Compound	Symmetry	Method	Remark	Result	experimental value
ZrP2	Pnma	DFT (PBE)	-	density 5.05 g/cc; cohesive energy of the solid 5.40 eV per atom; density of states at the Fermi energy 0.13 per eV per atom	density 5.098 g/cm³ (X-ray)
TlRuO3	R-3	hybrid DFT (HSE06)	-	calculated min. direct gap 2.16 eV; density 6.06 g/cc	-
LaFe4Si12	Im-3	DFT (r2SCAN)	the magnetic order is undecided	net magnetic moment μ 0.00 μB per atom	-
SrMnTc2O6	Pmn21	r2SCAN+U	-	maximum magnetic moment on an individual atom 4.26 μ_B; saturation magnetization 0.00 T; min(E_non-FM) − EFM -3.1 meV per magnetic atom	-
Ta2Fe3Si	P6_3/mmc	DFT (r2SCAN)	-	mean atomic volume 13.2 Å^3/atom	-
Zr3Pb	Pm-3n	DFT (r2SCAN)	-	net magnetic moment μ 0.26 μB per atom	-
Fe2HfN3	R3m	DFT (r2SCAN)	-	enthalpy of formation -0.75 eV per atom	-
Zn2SiSe4	I-42m	hybrid DFT (HSE06)	-	mean atomic volume 24.4 Å^3/atom	-
Ni3Pt5O12	Immm	r2SCAN+U	-	maximum magnetic moment on an individual atom 1.73 μ_B; saturation magnetization 0.00 T; min(E_non-FM) − EFM -5 meV per magnetic atom	-
Hf4NiPt	P4/nbm	DFT (PBE)	-	mean atomic volume 19.0 Å^3/atom	-
Li3AsSe4	I-42m	DFT (r2SCAN)	-	enthalpy of formation -0.83 eV per atom	-
TiPdGe	Pnma	DFT (r2SCAN)	-	modulus of rigidity 75.7 GPa; Young's modulus 197 GPa	-